DFT results

* Cd(0001)/MgO(100): r²SCAN+rVV10 with HSE06 band edges (remark: this method failed a lab check: a barrier's change between two metals on one substrate) electron injection barrier 3.51 eV, hole injection barrier 3.18 eV
* Pm-3m HfIr3(100) on Fm-3m CaS(100), fit 2: r²SCAN+rVV10 with HSE06 band edges (remark: this method failed a lab check: a barrier's change between two metals on one substrate) electron injection barrier 0.762 eV, hole injection barrier 2.63 eV
* HoRh(100)/SrTe(100): r²SCAN+rVV10 with HSE06 band edges (remark: this method failed a lab check: a barrier's change between two metals on one substrate; 4f levels left out) electron injection barrier 0.339 eV, hole injection barrier 1.86 eV
* Ta/CdSe(10-10) interface: r²SCAN with HSE06 band edges (remark: this method failed a lab check: a barrier's change between two contacts on one III–V crystal; this method failed a lab check: a barrier's change between two nitrides or other such compounds on Si or Ge) electron injection barrier -0.451 eV, hole injection barrier 1.87 eV
* Ru5Si3(110)/Mg3Sb2(0001): r²SCAN+rVV10 with HSE06 band edges (remark: this method failed a lab check: a barrier's change between two metals on one substrate) electron injection barrier 0.0870 eV, hole injection barrier 0.431 eV
* SiTe2(0001)/ε-GaSe(0001): r²SCAN+rVV10 with HSE06 band edges (remark: this method failed a lab check: a barrier's change between two metals on one substrate) electron injection barrier 1.37 eV, hole injection barrier 0.411 eV
* Ti3Al(0001)/Si(111): r²SCAN+rVV10 with HSE06 band edges (remark: this method failed a lab check: a barrier's change between two metals on one substrate) electron injection barrier 0.431 eV, hole injection barrier 0.685 eV
* Al(111)/BaPdS2(110), lattice match 2: r²SCAN+rVV10 with HSE06 band edges (remark: this method failed a lab check: a barrier's change between two metals on one substrate) electron injection barrier 0.103 eV, hole injection barrier 1.10 eV
* polar orthorhombic hafnia-type ZrO2(210) with a TiAl(101) overlayer: r²SCAN+rVV10 with HSE06 band edges electron injection barrier 1.29 eV
* Ti(0001)/La2O2S(0001): r²SCAN+rVV10 with HSE06 band edges (remark: this method failed a lab check: a barrier's change between two metals on one substrate) electron injection barrier 0.681 eV, hole injection barrier 3.40 eV
* V2AlC(0001)/Ta3N5(110): r²SCAN+rVV10 with HSE06 band edges (remark: this method failed a lab check: a barrier's change between two metals on one substrate) electron injection barrier 0.325 eV, hole injection barrier 1.91 eV
* Nb3Pt(100)/AlGaN2(010) [wurtzite (10-10)]: r²SCAN+rVV10 with HSE06 band edges (remark: this method failed a lab check: a barrier's change between two metals on one substrate) electron injection barrier 1.79 eV, hole injection barrier 2.60 eV
* TaN(11-20) (P-62m)/AlSb(100): r²SCAN+rVV10 with HSE06 band edges (remark: this method failed a lab check: a barrier's change between two metals on one substrate) electron injection barrier 0.841 eV, hole injection barrier 0.713 eV
* amorphous P2Ti2O9 on GaN: r²SCAN with hybrid band edges (remark: a learned potential made the glass; this method failed a lab check: barrier for electrons) conduction-edge offset (P2Ti2O9 minus GaN) 1.45 eV
* TiAl/AlP(001) interface: r²SCAN with HSE06 band edges (remark: this method failed a lab check: a barrier's change between two contacts on one III–V crystal; this method failed a lab check: a barrier's change between two nitrides or other such compounds on Si or Ge) electron injection barrier 0.607 eV, hole injection barrier 1.65 eV
* Ti5Al2C3(0001)/SrO(100): r²SCAN+rVV10 with HSE06 band edges (remark: this method failed a lab check: a barrier's change between two metals on one substrate) electron injection barrier 1.19 eV, hole injection barrier 3.58 eV
* ZrGe2/In2AsP(001) interface: r²SCAN with HSE06 band edges (remark: this method failed a lab check: a barrier's change between two contacts on one III–V crystal; this method failed a lab check: a barrier's change between two nitrides or other such compounds on Si or Ge) electron injection barrier 0.0353 eV, hole injection barrier 0.715 eV
* Cu on Si(110): r²SCAN with HSE06 band edges electron injection barrier 0.441 eV, hole injection barrier 0.678 eV [experiment: Cu on Si: Schottky barrier for electrons = 0.77 eV (single crystal, n-type, cleaved surface), Schottky barrier for holes = 0.46 eV ((111) face, p-type, substrate heated during deposition, I-V)]
* Ti5Si3(0001)/LiO(10-10): r²SCAN+rVV10 with HSE06 band edges (remark: this method failed a lab check: a barrier's change between two metals on one substrate) electron injection barrier 1.33 eV, hole injection barrier 3.03 eV
* NbRh3(111)/Mg3Sb2(0001), lattice match 2: r²SCAN+rVV10 with HSE06 band edges (remark: this method failed a lab check: a barrier's change between two metals on one substrate) electron injection barrier -0.400 eV, hole injection barrier 0.918 eV
* I4/mcm TiSb2(112) on F-43m BP(111)A, fit 3: r²SCAN+rVV10 with HSE06 band edges (remark: this method failed a lab check: a barrier's change between two metals on one substrate) electron injection barrier 1.27 eV, hole injection barrier 0.683 eV
* Ti(0001)/Ba5Nb4O15(0001): r²SCAN+rVV10 with HSE06 band edges (remark: this method failed a lab check: a barrier's change between two metals on one substrate) electron injection barrier 0.487 eV, hole injection barrier 3.61 eV
* TiRe(100)/MgO(100), lattice match 2: r²SCAN+rVV10 with HSE06 band edges (remark: this method failed a lab check: a barrier's change between two metals on one substrate) electron injection barrier 2.40 eV, hole injection barrier 4.29 eV
* SrSn2As2(0001)/AlN(11-20): r²SCAN+rVV10 with HSE06 band edges (remark: this method failed a lab check: a barrier's change between two metals on one substrate) electron injection barrier 2.84 eV, hole injection barrier 2.80 eV